Relaxed structures from a DFT study of Pt on Zn's site in MgZn7Se8 (F-43m)

They can include metastable forms and reference structures, such as a clean host or a free molecule. Learned potentials proposed many of the starting structures, and made any amorphous part.

A periodic cell (Mg4PtSe32Zn27, charge +3, net moment 1 μB), relaxed in HSE06:
64
Lattice="0 11.4043 0 -11.4043 0 0 0 0 11.4043" pbc="T T T"
Zn -2.842 8.562 0.003
Se -4.27 1.436 1.433
Se -7.15 4.254 1.435
Se -1.433 4.27 1.428
Se -9.968 7.133 1.433
Se -4.243 7.16 1.439
Se -7.134 9.971 1.428
Se -1.45 9.953 1.448
Se -9.946 1.458 1.458
Zn -5.789 2.795 2.798
Zn -0.004 2.839 2.839
Zn -8.609 5.614 2.797
Zn -2.799 5.77 2.793
Zn -5.634 8.605 2.793
Zn -0.007 8.56 2.839
Zn -8.564 11.4 2.839
Zn -2.844 11.396 2.839
Se -7.159 1.446 4.248
Se -9.958 4.245 4.248
Se -1.446 7.159 4.239
Se -4.244 9.958 4.239
Se -1.439 1.437 4.266
Se -4.301 4.333 4.291
Se -7.071 7.102 4.29
Se -9.966 9.965 4.266
Zn -8.608 2.795 5.639
Zn -2.798 8.606 5.629
Mg -5.692 0.002 5.688
Mg -11.402 5.711 5.688
Pt -5.688 5.715 5.688
Zn -0.001 11.403 5.713
Zn -2.806 2.799 5.783
Zn -8.605 8.598 5.782
Se -9.975 1.429 7.13
Se -7.097 4.306 7.093
Se -1.441 4.255 7.145
Se -4.295 7.108 7.071
Se -7.148 9.962 7.144
Se -1.432 9.972 7.128
Se -4.253 1.447 7.155
Se -9.957 7.151 7.154
Zn -8.566 -0.001 8.56
Zn -5.645 2.796 8.603
Zn 0 2.837 8.56
Zn -2.804 5.617 8.604
Zn -8.607 5.758 8.603
Zn -5.787 8.6 8.604
Zn -0.002 8.56 8.559
Zn -2.844 11.401 8.559
Se -1.462 1.459 9.941
Se -9.945 9.942 9.941
Se -7.136 1.429 9.97
Se -4.253 4.245 9.954
Se -9.975 4.267 9.97
Se -1.436 7.134 9.964
Se -7.159 7.151 9.953
Se -4.269 9.967 9.964
Mg -11.4 0.004 11.394
Zn -8.567 2.836 11.399
Zn -2.845 2.84 11.402
Mg -5.693 5.711 11.398
Zn -0.001 5.682 11.4
Zn -8.564 8.559 11.402
Zn -5.721 11.403 11.401

A periodic cell (Mg4PtSe32Zn27, charge +2, net moment 2 μB), relaxed in HSE06:
64
Lattice="0 11.4043 0 -11.4043 0 0 0 0 11.4043" pbc="T T T"
Zn -8.554 2.848 0.004
Zn -2.855 8.55 0.006
Se -4.275 1.44 1.433
Se -1.432 4.271 1.424
Se -9.967 7.131 1.427
Se -7.132 9.974 1.423
Se -1.455 9.951 1.438
Se -9.942 1.462 1.455
Se -7.143 4.261 1.457
Se -4.251 7.154 1.459
Zn -5.757 2.821 2.831
Zn -0.004 2.841 2.84
Zn -8.592 5.648 2.824
Zn -2.81 5.746 2.817
Zn -5.665 8.59 2.818
Zn -0.002 8.564 2.832
Zn -8.561 11.402 2.84
Zn -2.843 11.399 2.835
Se -7.157 1.449 4.248
Se -9.958 4.245 4.246
Se -1.439 7.161 4.233
Se -4.245 9.96 4.235
Se -1.424 1.421 4.264
Se -4.232 4.283 4.328
Se -7.134 7.167 4.314
Se -9.983 9.983 4.262
Zn -8.601 2.805 5.65
Zn -2.803 8.599 5.629
Mg -5.693 0.002 5.694
Mg -11.402 5.71 5.694
Pt -5.693 5.715 5.655
Zn -0.003 11.402 5.709
Zn -2.79 2.782 5.772
Zn -8.625 8.612 5.767
Se -9.974 1.427 7.133
Se -7.109 4.296 7.092
Se -4.283 7.101 7.056
Se -7.158 9.966 7.148
Se -1.435 9.969 7.131
Se -4.247 1.44 7.163
Se -1.431 4.243 7.152
Se -9.966 7.158 7.162
Zn -8.561 0.002 8.563
Zn -11.398 2.838 8.566
Zn -5.667 2.817 8.571
Zn -2.822 5.627 8.571
Zn -8.591 5.739 8.573
Zn -5.772 8.573 8.564
Zn -0.009 8.556 8.563
Zn -2.849 11.396 8.563
Se -1.46 1.455 9.945
Se -4.255 4.243 9.946
Se -7.159 7.148 9.944
Se -9.947 9.944 9.943
Se -7.13 1.436 9.972
Se -9.967 4.272 9.973
Se -1.447 7.124 9.963
Se -4.28 9.955 9.96
Mg -11.397 0.006 11.396
Zn -2.85 2.845 11.399
Mg -5.694 5.709 11.398
Zn -0.002 5.686 11.399
Zn -8.558 8.555 11.397
Zn -5.718 11.403 11.398

A periodic cell (Mg4PtSe32Zn27, charge +1, net moment 3 μB), relaxed in HSE06:
64
Lattice="0 11.4043 0 -11.4043 0 0 0 0 11.4043" pbc="T T T"
Zn -2.85 8.553 0.004
Se -4.275 1.425 1.424
Se -7.156 4.248 1.443
Se -1.428 4.271 1.423
Se -9.978 7.129 1.424
Se -7.132 9.976 1.422
Se -1.453 9.95 1.449
Se -9.947 1.457 1.452
Se -4.247 7.157 1.452
Zn -5.741 2.822 2.822
Zn -0.005 2.842 2.843
Zn -8.581 5.662 2.822
Zn -2.83 5.724 2.826
Zn -5.679 8.574 2.826
Zn -0.007 8.554 2.844
Zn -8.562 11.399 2.843
Zn -2.85 11.396 2.843
Se -7.161 1.448 4.241
Se -9.956 4.243 4.241
Se -1.455 7.157 4.242
Se -4.247 9.949 4.242
Se -1.43 1.425 4.269
Se -4.269 4.259 4.264
Se -7.144 7.135 4.264
Se -9.978 9.975 4.269
Mg -5.699 0.003 5.694
Zn 0.001 0 5.703
Zn -8.572 2.832 5.666
Zn -2.827 2.822 5.737
Mg -11.401 5.705 5.694
Pt -5.685 5.719 5.683
Zn -8.581 8.578 5.736
Zn -2.83 8.574 5.673
Se -9.972 1.433 7.123
Se -7.118 4.286 7.112
Se -4.267 7.137 7.14
Se -1.427 9.976 7.127
Se -4.245 1.448 7.157
Se -1.447 4.248 7.151
Se -9.955 7.158 7.156
Se -7.156 9.957 7.151
Zn -8.559 0 8.553
Zn -5.672 2.831 8.567
Zn 0.001 2.846 8.552
Zn -8.571 5.732 8.567
Zn -2.827 5.663 8.577
Zn -5.741 8.579 8.577
Zn -0.004 8.555 8.557
Zn -2.847 11.399 8.558
Se -1.456 1.457 9.942
Se -9.947 9.947 9.942
Se -7.13 1.433 9.966
Se -4.246 4.243 9.951
Se -9.971 4.274 9.966
Se -1.429 7.129 9.974
Se -7.16 7.158 9.951
Se -4.274 9.975 9.974
Mg -11.401 0.003 11.397
Zn -5.711 0 11.398
Zn -8.557 2.846 11.398
Zn -2.849 2.842 11.403
Mg -5.699 5.705 11.398
Zn 0.001 5.692 11.399
Zn -8.562 8.554 11.403

A periodic cell (Mg4PtSe32Zn27, net moment 2 μB), relaxed in HSE06:
64
Lattice="0 11.4043 0 -11.4043 0 0 0 0 11.4043" pbc="T T T"
Zn -8.558 2.846 0.008
Zn -0.014 5.702 0.008
Zn -5.702 11.39 0.008
Se -4.278 1.439 1.424
Se -7.15 4.254 1.443
Se -1.427 4.274 1.425
Se -9.965 7.125 1.424
Se -4.229 7.176 1.425
Se -7.13 9.977 1.425
Se -1.445 9.959 1.44
Se -9.949 1.456 1.464
Zn -2.837 0.017 2.834
Zn -2.832 5.736 2.825
Zn -11.387 8.566 2.834
Zn -5.669 8.572 2.825
Zn -8.544 0.006 2.856
Zn -11.398 2.86 2.856
Zn -5.698 2.878 2.859
Zn -8.526 5.704 2.858
Se -7.153 1.472 4.244
Se -9.931 4.25 4.244
Se -1.434 7.173 4.227
Se -4.231 9.97 4.227
Se -1.429 1.442 4.274
Se -4.264 4.345 4.255
Se -7.058 7.139 4.255
Se -9.962 9.975 4.274
Mg -5.694 0.01 5.69
Zn -8.59 2.813 5.712
Zn -2.866 2.88 5.692
Mg -11.394 5.71 5.69
Zn -8.524 8.537 5.691
Zn -2.842 8.562 5.668
Zn -0.014 11.389 5.697
Pt -5.802 5.602 5.779
Se -10.006 1.397 7.136
Se -4.246 1.471 7.149
Se -1.449 4.254 7.144
Se -4.276 7.127 7.058
Se -9.933 7.157 7.149
Se -7.149 9.954 7.144
Se -1.432 9.971 7.122
Se -7.236 4.167 7.246
Zn -2.858 0.003 8.538
Zn -2.867 5.702 8.523
Zn -11.401 8.545 8.538
Zn -5.702 8.536 8.523
Zn -5.708 2.808 8.596
Zn -0.014 2.846 8.551
Zn -8.597 5.695 8.595
Zn -8.558 11.388 8.551
Se -1.467 1.453 9.943
Se -4.245 4.248 9.934
Se -7.156 7.159 9.934
Se -9.951 9.936 9.944
Se -7.142 1.395 10.003
Se -10.009 4.261 10.003
Se -1.429 7.124 9.956
Se -4.28 9.975 9.956
Mg -11.394 0.01 11.39
Zn -2.855 2.856 11.399
Mg -5.694 5.71 11.392
Zn -8.548 8.548 11.399
Zn -2.836 8.568 11.377

A periodic cell (Mg4PtSe32Zn27, charge -1, net moment 1 μB), relaxed in HSE06:
64
Lattice="0 11.4043 0 -11.4043 0 0 0 0 11.4043" pbc="T T T"
Zn -2.856 2.854 0.002
Zn -0.007 5.695 0.01
Zn -5.699 11.402 0.01
Se -4.277 1.435 1.431
Se -7.158 4.244 1.423
Se -1.432 4.277 1.431
Se -9.987 7.136 1.405
Se -4.229 7.174 1.43
Se -7.131 9.986 1.412
Se -9.951 1.457 1.458
Se -1.445 9.967 1.451
Zn -8.548 5.711 2.826
Zn -5.707 8.547 2.837
Zn -11.398 8.557 2.846
Zn -8.548 -0.001 2.853
Zn -2.854 0.004 2.855
Zn -5.692 2.892 2.864
Zn -0.004 2.855 2.859
Zn -2.875 5.702 2.861
Se -7.156 1.466 4.235
Se -9.937 4.245 4.233
Se -7.111 7.111 4.185
Se -1.451 7.169 4.235
Se -4.238 9.942 4.239
Se -1.44 1.443 4.28
Se -4.327 4.347 4.279
Se -9.969 9.976 4.273
Zn -8.497 8.504 5.645
Mg -5.693 0.007 5.689
Zn -8.561 2.842 5.718
Zn -2.9 2.914 5.67
Mg -11.391 5.711 5.687
Zn -2.848 8.547 5.723
Zn -0.007 11.402 5.692
Pt -5.789 5.699 5.787
Se -9.993 1.402 7.124
Se -4.243 1.473 7.148
Se -1.451 4.257 7.144
Se -9.92 7.157 7.143
Se -7.138 9.929 7.135
Se -1.407 9.993 7.128
Se -7.19 4.18 7.194
Se -4.197 7.147 7.151
Zn -2.851 0.011 8.537
Zn -0.006 2.85 8.534
Zn -11.385 8.548 8.534
Zn -5.649 8.531 8.527
Zn -8.54 11.384 8.528
Zn -5.72 2.841 8.571
Zn -8.55 5.667 8.554
Zn -2.834 5.73 8.556
Se -1.457 1.462 9.944
Se -4.232 4.247 9.938
Se -7.151 7.163 9.926
Se -9.94 9.948 9.938
Se -7.133 1.394 9.987
Se -10 4.267 9.986
Se -1.391 7.141 9.987
Se -4.267 9.999 9.977
Mg -11.394 0.008 11.39
Zn -8.557 2.839 11.391
Mg -5.693 5.711 11.387
Zn -8.545 8.547 11.393
Zn -2.834 8.569 11.388

A periodic cell (Mg4PtSe32Zn27, charge -2), relaxed in HSE06:
64
Lattice="0 11.4043 0 -11.4043 0 0 0 0 11.4043" pbc="T T T"
Zn -8.564 2.856 0.013
Mg -5.717 5.725 0.012
Zn -0.006 5.813 0
Zn -8.605 8.493 0.046
Se -7.13 10.06 1.324
Se -9.941 1.443 1.439
Se -4.234 1.412 1.36
Se -1.425 4.31 1.389
Se -9.962 7.071 1.444
Se -4.157 7.169 1.375
Se -1.416 9.967 1.416
Se -7.1 4.189 1.466
Zn -5.508 8.723 2.665
Zn -2.782 0.036 2.804
Zn -5.595 2.812 2.844
Zn 0.001 2.866 2.786
Zn -11.304 8.575 2.807
Zn -2.883 5.667 2.891
Zn -8.602 11.339 2.892
Zn -7.913 5.246 3.531
Se -7.232 7.558 3.816
Se -7.159 1.449 4.219
Se -1.437 1.495 4.242
Se -1.451 7.185 4.2
Se -4.159 10.009 4.22
Se -9.966 4.18 4.272
Se -4.39 4.36 4.278
Se -9.958 9.936 4.313
Pt -6.411 5.914 5.475
Zn -2.925 2.946 5.613
Zn -0.003 11.376 5.574
Mg -11.389 5.737 5.651
Zn -2.886 8.49 5.719
Mg -5.714 11.379 5.662
Zn -8.573 2.786 5.759
Zn -7.926 7.877 6.11
Se -4.396 7.102 7.02
Se -10.026 1.368 7.124
Se -4.247 1.473 7.101
Se -7.175 4.255 7.128
Se -1.467 4.277 7.108
Se -1.428 9.992 7.074
Se -9.96 7.117 7.2
Se -7.099 9.921 7.192
Zn -2.932 5.764 8.435
Zn -2.845 0.017 8.487
Zn -5.697 2.889 8.497
Zn -0.006 2.878 8.508
Zn 0.001 8.596 8.516
Zn -8.564 11.369 8.527
Zn -8.57 5.628 8.592
Zn -5.6 8.536 8.57
Se -7.148 1.47 9.912
Se -1.464 1.48 9.903
Se -4.251 4.283 9.916
Se -1.441 7.141 9.882
Se -7.16 7.165 9.938
Se -9.943 9.944 9.94
Se -10.024 4.263 10.012
Se -4.236 10.023 9.967
Zn -5.724 0.055 11.325
Zn -2.782 8.581 11.344
Mg -11.399 0.027 11.357
Zn -2.844 2.895 11.37

A periodic cell (Mg4PtSe32Zn27, charge +4), relaxed in HSE06:
64
Lattice="0 11.4043 0 -11.4043 0 0 0 0 11.4043" pbc="T T T"
Zn -2.836 2.83 0.002
Zn -8.573 8.568 0.002
Zn -2.849 8.555 0.019
Se -4.263 1.422 1.426
Se -7.152 4.251 1.435
Se -1.434 4.269 1.43
Se -9.982 7.142 1.426
Se -7.134 9.97 1.43
Se -9.942 1.462 1.45
Se -4.257 7.147 1.456
Se -1.456 9.948 1.453
Zn -5.801 2.764 2.766
Zn -0.011 2.827 2.829
Zn -8.641 5.602 2.765
Zn -2.793 5.773 2.788
Zn -5.632 8.61 2.789
Zn -0.021 8.555 2.844
Zn -8.576 11.393 2.829
Zn -2.85 11.383 2.844
Se -7.154 1.43 4.234
Se -9.974 4.249 4.235
Se -1.434 1.423 4.259
Se -4.331 4.258 4.322
Se -7.147 7.072 4.321
Se -1.46 7.148 4.251
Se -4.256 9.944 4.251
Se -9.981 9.97 4.259
Zn -8.621 2.783 5.574
Pt -5.637 5.768 5.642
Zn -2.792 8.612 5.627
Zn -11.401 0.003 5.717
Mg -0.005 5.706 5.692
Mg -5.698 11.399 5.692
Zn -2.775 2.765 5.798
Zn -8.639 8.629 5.798
Se -7.008 4.395 6.993
Se -9.954 1.45 7.122
Se -1.441 4.251 7.148
Se -4.317 7.085 7.145
Se -7.152 9.961 7.148
Se -1.432 9.972 7.131
Se -4.242 1.429 7.151
Se -9.975 7.162 7.15
Zn -8.565 0.006 8.559
Zn -11.397 2.838 8.559
Zn -5.583 2.784 8.614
Zn -2.77 5.604 8.635
Zn -8.62 5.82 8.613
Zn -5.799 8.632 8.634
Zn -0.009 8.57 8.572
Zn -2.834 11.395 8.572
Se -7.129 1.45 9.949
Se -1.452 1.462 9.939
Se -9.953 4.275 9.949
Se -9.941 9.951 9.938
Se -4.242 4.25 9.966
Se -1.431 7.142 9.98
Se -7.154 7.162 9.966
Se -4.262 9.973 9.979
Zn -5.724 0.004 11.396
Mg 0 -0.001 11.401
Zn -8.566 2.838 11.394
Zn -11.4 5.679 11.396
Mg -5.697 5.707 11.402

A periodic cell (Mg4PtSe32Zn27, charge +2), relaxed in HSE06:
64
Lattice="0 11.4043 0 -11.4043 0 0 0 0 11.4043" pbc="T T T"
Zn -8.57 2.833 0.009
Zn -0.018 5.693 0.012
Zn -5.712 11.386 0.012
Se -4.279 1.454 1.439
Se -7.146 4.256 1.429
Se -1.435 4.271 1.435
Se -9.949 7.125 1.438
Se -4.217 7.187 1.396
Se -7.13 9.966 1.439
Se -1.441 9.964 1.437
Se -9.949 1.453 1.472
Zn -2.826 0.023 2.825
Zn -5.757 2.855 2.834
Zn -8.555 5.641 2.831
Zn -2.787 5.805 2.775
Zn -11.379 8.582 2.825
Zn -5.604 8.605 2.786
Zn -8.547 0.006 2.854
Zn -11.399 2.854 2.853
Se -1.413 7.182 4.218
Se -4.224 9.987 4.22
Se -7.153 1.473 4.255
Se -1.443 1.459 4.278
Se -9.935 4.249 4.255
Se -4.283 4.45 4.262
Se -6.962 7.102 4.276
Se -9.943 9.961 4.279
Zn -2.82 8.582 5.609
Mg -5.688 0.009 5.684
Zn -8.616 2.79 5.686
Zn -2.85 2.861 5.747
Mg -11.396 5.715 5.684
Zn -8.544 8.551 5.749
Zn -0.015 11.388 5.707
Pt -5.809 5.579 5.771
Se -4.326 7.073 6.984
Se -10 1.403 7.141
Se -1.439 4.258 7.139
Se -7.145 9.963 7.138
Se -1.451 9.954 7.118
Se -4.259 1.471 7.15
Se -7.2 4.223 7.243
Se -9.937 7.147 7.152
Zn -2.856 0.003 8.54
Zn -11.403 8.551 8.541
Zn -5.678 2.769 8.641
Zn -0.016 2.834 8.56
Zn -2.842 5.635 8.555
Zn -8.646 5.729 8.649
Zn -5.767 8.556 8.553
Zn -8.567 11.388 8.559
Se -1.474 1.451 9.942
Se -4.254 4.243 9.945
Se -7.161 7.15 9.945
Se -1.442 7.122 9.939
Se -9.951 9.931 9.942
Se -4.283 9.963 9.937
Se -7.151 1.392 10.005
Se -10.016 4.25 10.01
Mg -11.392 0.012 11.387
Zn -2.849 2.848 11.401
Mg -5.688 5.715 11.393
Zn -8.554 8.556 11.402
Zn -2.822 8.584 11.368

A periodic cell (Mg4PtSe32Zn27, charge +1, net moment 1 μB), relaxed in HSE06 with forces of up to 0.11 eV/Å left:
64
Lattice="0 11.4043 0 -11.4043 0 0 0 0 11.4043" pbc="T T T"
Zn -8.56 2.826 0.001
Zn -0.007 5.708 0.002
Zn -8.554 8.58 0.016
Zn -5.711 11.39 0.003
Se -4.282 1.434 1.443
Se -7.155 4.248 1.424
Se -1.4 4.251 1.395
Se -9.972 7.138 1.424
Se -4.23 7.189 1.407
Se -1.448 9.965 1.444
Se -9.938 1.442 1.469
Se -7.117 9.968 1.463
Zn -2.718 5.814 2.714
Zn -5.708 2.896 2.841
Zn -8.589 5.646 2.808
Zn -11.375 8.594 2.838
Zn -8.525 0.024 2.878
Zn -0.002 2.829 2.85
Zn -5.677 8.513 2.854
Zn -2.857 11.388 2.852
Se -9.963 4.24 4.24
Se -4.162 4.448 4.156
Se -1.411 7.189 4.226
Se -4.255 9.928 4.25
Se -1.448 1.433 4.277
Se -7.137 1.516 4.266
Se -7.079 6.99 4.29
Se -9.932 9.969 4.289
Mg -5.694 0.015 5.69
Zn -8.582 2.874 5.713
Zn -2.849 2.898 5.701
Pt -5.714 5.471 5.71
Mg -11.398 5.712 5.69
Zn -8.534 8.507 5.726
Zn -2.859 8.513 5.672
Zn -0.008 11.39 5.705
Se -9.974 1.417 7.126
Se -4.271 1.516 7.133
Se -1.43 4.248 7.149
Se -4.296 6.989 7.074
Se -7.137 9.933 7.132
Se -1.468 9.968 7.112
Se -9.973 7.172 7.164
Se -7.261 4.366 7.258
Zn -2.883 0.023 8.521
Zn -5.731 8.507 8.53
Zn -0.02 8.58 8.549
Zn -8.547 11.385 8.542
Zn -0.007 2.826 8.552
Zn -5.717 2.874 8.579
Zn -2.812 5.646 8.584
Zn -8.686 5.773 8.682
Se -1.473 1.442 9.933
Se -9.946 9.95 9.942
Se -4.293 9.969 9.928
Se -7.132 1.417 9.97
Se -10.022 4.245 10.015
Se -4.244 4.24 9.959
Se -1.429 7.138 9.966
Se -7.168 7.171 9.969
Mg -11.396 0.012 11.391
Zn -2.854 2.829 11.402
Mg -5.694 5.712 11.394
Zn -2.841 8.594 11.371

A periodic cell (Mg4PtSe32Zn27, charge +3, net moment 1 μB), relaxed in DD-RSH-CAM:
64
Lattice="0 11.4043 0 -11.4043 0 0 0 0 11.4043" pbc="T T T"
Zn -2.842 8.562 0.005
Se -4.27 1.438 1.436
Se -7.142 4.262 1.426
Se -1.435 4.268 1.43
Se -9.966 7.134 1.436
Se -4.251 7.153 1.431
Se -7.136 9.969 1.43
Se -1.443 9.961 1.44
Se -9.953 1.451 1.451
Zn -5.795 2.796 2.799
Zn -0.002 2.839 2.84
Zn -8.608 5.608 2.798
Zn -2.795 5.777 2.789
Zn -5.627 8.609 2.789
Zn -0.009 8.56 2.839
Zn -8.565 11.402 2.84
Zn -2.844 11.395 2.839
Se -1.437 7.152 4.247
Se -4.252 9.966 4.247
Se -7.153 1.438 4.257
Se -1.442 1.44 4.266
Se -9.966 4.251 4.257
Se -4.31 4.348 4.297
Se -7.056 7.094 4.297
Se -9.964 9.962 4.266
Zn -8.609 2.795 5.639
Zn -2.795 8.609 5.622
Mg -5.692 0.003 5.688
Mg -11.402 5.712 5.688
Pt -5.691 5.713 5.692
Zn -0.001 11.403 5.713
Zn -2.808 2.8 5.788
Zn -8.603 8.596 5.788
Se -9.974 1.429 7.131
Se -4.262 1.44 7.148
Se -7.093 4.31 7.088
Se -1.433 4.263 7.137
Se -9.964 7.142 7.148
Se -4.302 7.101 7.057
Se -7.14 9.97 7.136
Se -1.433 9.97 7.13
Zn -2.844 0 8.558
Zn -5.645 2.795 8.604
Zn -0.001 2.838 8.56
Zn -2.805 5.611 8.603
Zn -8.608 5.759 8.604
Zn -5.792 8.599 8.602
Zn 0 8.56 8.558
Zn -8.565 11.402 8.56
Se -1.455 1.452 9.948
Se -9.952 9.949 9.948
Se -7.137 1.429 9.969
Se -9.974 4.267 9.969
Se -4.262 4.251 9.961
Se -7.152 7.142 9.961
Se -1.439 7.134 9.962
Se -4.269 9.965 9.962
Mg -11.399 0.004 11.393
Zn -8.567 2.837 11.4
Zn -2.845 2.84 11.4
Mg -5.692 5.711 11.397
Zn -0.001 5.683 11.401
Zn -8.564 8.558 11.4
Zn -5.721 11.403 11.401

A periodic cell (Mg4PtSe32Zn27, charge +2, net moment 2 μB), relaxed in DD-RSH-CAM:
64
Lattice="0 11.4043 0 -11.4043 0 0 0 0 11.4043" pbc="T T T"
Zn -8.554 2.849 0.004
Zn -2.855 8.55 0.006
Se -4.276 1.442 1.436
Se -9.949 1.455 1.448
Se -7.136 4.269 1.449
Se -1.433 4.27 1.426
Se -9.966 7.13 1.429
Se -7.133 9.973 1.424
Se -1.448 9.958 1.431
Se -4.258 7.148 1.451
Zn -8.561 -0.001 2.84
Zn -5.759 2.825 2.834
Zn -0.003 2.841 2.84
Zn -8.59 5.645 2.826
Zn -2.809 5.75 2.814
Zn -5.662 8.591 2.816
Zn -0.003 8.565 2.831
Zn -2.843 11.399 2.834
Se -1.431 7.154 4.24
Se -4.253 9.968 4.241
Se -7.15 1.442 4.256
Se -1.426 1.422 4.264
Se -9.965 4.252 4.253
Se -4.234 4.294 4.335
Se -7.126 7.163 4.32
Se -9.983 9.982 4.262
Zn -8.6 2.807 5.65
Zn -2.802 8.6 5.622
Mg -5.693 0.003 5.693
Mg -11.401 5.71 5.693
Pt -5.693 5.715 5.658
Zn -0.003 11.402 5.708
Zn -2.79 2.781 5.776
Zn -8.626 8.612 5.77
Se -4.288 7.093 7.047
Se -9.973 1.428 7.133
Se -7.104 4.301 7.089
Se -1.422 4.251 7.144
Se -7.15 9.974 7.14
Se -1.438 9.967 7.132
Se -4.255 1.432 7.157
Se -9.973 7.15 7.156
Zn -8.561 0.002 8.562
Zn -11.398 2.839 8.565
Zn -5.666 2.818 8.57
Zn -2.822 5.62 8.571
Zn -8.591 5.74 8.572
Zn -5.778 8.571 8.562
Zn -0.008 8.556 8.563
Zn -2.849 11.397 8.563
Se -9.954 9.95 9.95
Se -7.13 1.437 9.971
Se -1.454 1.448 9.951
Se -4.263 4.248 9.954
Se -9.966 4.272 9.973
Se -7.153 7.14 9.952
Se -1.449 7.123 9.962
Se -4.282 9.951 9.958
Mg -11.396 0.007 11.395
Zn -2.85 2.844 11.398
Mg -5.694 5.709 11.397
Zn -0.003 5.686 11.399
Zn -8.558 8.555 11.396
Zn -5.718 11.402 11.398

A periodic cell (Mg4PtSe32Zn27, charge +1, net moment 3 μB), relaxed in DD-RSH-CAM:
64
Lattice="0 11.4043 0 -11.4043 0 0 0 0 11.4043" pbc="T T T"
Zn -2.849 8.554 0.003
Se -4.276 1.426 1.425
Se -9.953 1.451 1.445
Se -7.148 4.255 1.435
Se -1.43 4.271 1.424
Se -9.978 7.128 1.426
Se -4.254 7.15 1.445
Se -7.132 9.975 1.424
Se -1.446 9.957 1.442
Zn -5.743 2.823 2.822
Zn -0.004 2.841 2.843
Zn -8.58 5.66 2.823
Zn -2.83 5.727 2.826
Zn -5.677 8.574 2.826
Zn -0.007 8.554 2.844
Zn -8.562 11.4 2.843
Zn -2.85 11.396 2.843
Se -7.154 1.44 4.248
Se -9.963 4.249 4.248
Se -1.448 7.15 4.249
Se -4.254 9.956 4.249
Se -1.432 1.426 4.269
Se -4.273 4.264 4.268
Se -7.14 7.131 4.268
Se -9.977 9.973 4.269
Mg -5.698 0.003 5.694
Zn 0.001 0.001 5.703
Zn -8.57 2.833 5.665
Zn -2.827 2.823 5.739
Mg -11.401 5.705 5.694
Pt -5.686 5.718 5.684
Zn -8.58 8.578 5.738
Zn -2.83 8.575 5.671
Se -9.971 1.433 7.123
Se -7.114 4.289 7.109
Se -1.439 4.256 7.143
Se -4.272 7.133 7.135
Se -9.962 7.151 7.15
Se -7.149 9.965 7.144
Se -1.428 9.975 7.127
Se -4.252 1.44 7.151
Zn -8.559 0.001 8.552
Zn -11.403 2.847 8.552
Zn -5.671 2.832 8.566
Zn -8.57 5.733 8.566
Zn -2.827 5.66 8.576
Zn -5.743 8.578 8.576
Zn -0.004 8.555 8.557
Zn -2.847 11.399 8.558
Se -1.449 1.451 9.949
Se -9.954 9.954 9.949
Se -7.129 1.433 9.965
Se -4.254 4.249 9.958
Se -9.97 4.275 9.965
Se -1.431 7.128 9.973
Se -7.154 7.151 9.958
Se -4.274 9.973 9.974
Mg -11.4 0.003 11.396
Zn -5.711 0 11.398
Zn -8.557 2.847 11.398
Zn -2.849 2.841 11.403
Mg -5.699 5.705 11.397
Zn 0.001 5.693 11.399
Zn -8.563 8.554 11.403

A periodic cell (Mg4PtSe32Zn27, net moment 2 μB), relaxed in DD-RSH-CAM:
64
Lattice="0 11.4043 0 -11.4043 0 0 0 0 11.4043" pbc="T T T"
Zn -8.557 2.847 0.008
Zn -0.016 5.704 0.01
Zn -5.7 11.388 0.01
Se -4.28 1.44 1.425
Se -7.143 4.26 1.435
Se -1.429 4.274 1.428
Se -9.963 7.123 1.425
Se -4.234 7.17 1.415
Se -7.13 9.975 1.428
Se -1.438 9.966 1.433
Se -9.956 1.449 1.458
Zn -2.836 0.02 2.833
Zn -2.832 5.742 2.825
Zn -11.384 8.568 2.833
Zn -5.663 8.573 2.825
Zn -8.544 0.007 2.856
Zn -11.398 2.861 2.856
Zn -5.697 2.881 2.86
Zn -8.523 5.706 2.86
Se -1.424 7.168 4.233
Se -4.236 9.98 4.233
Se -1.429 1.443 4.276
Se -7.146 1.467 4.25
Se -9.937 4.257 4.251
Se -4.267 4.353 4.257
Se -7.051 7.137 4.257
Se -9.961 9.975 4.275
Mg -5.694 0.011 5.691
Zn -8.593 2.81 5.71
Zn -2.867 2.883 5.691
Mg -11.393 5.71 5.69
Zn -8.521 8.536 5.69
Zn -2.843 8.561 5.663
Zn -0.017 11.387 5.695
Pt -5.807 5.597 5.783
Se -10.009 1.394 7.136
Se -4.252 1.466 7.142
Se -1.441 4.261 7.138
Se -4.28 7.123 7.051
Se -9.938 7.152 7.141
Se -7.142 9.962 7.137
Se -1.435 9.968 7.122
Se -7.245 4.159 7.256
Zn -2.858 0.003 8.537
Zn -2.868 5.703 8.519
Zn -11.401 8.546 8.537
Zn -5.701 8.535 8.519
Zn -5.705 2.804 8.6
Zn -0.014 2.846 8.551
Zn -8.6 5.698 8.599
Zn -8.557 11.388 8.551
Se -4.25 4.255 9.941
Se -7.149 7.153 9.94
Se -7.143 1.392 10.006
Se -1.461 1.446 9.95
Se -10.012 4.261 10.006
Se -1.429 7.123 9.954
Se -9.957 9.942 9.95
Se -4.281 9.974 9.954
Mg -11.394 0.01 11.39
Zn -2.855 2.856 11.398
Mg -5.694 5.71 11.39
Zn -8.548 8.548 11.399
Zn -2.835 8.57 11.375
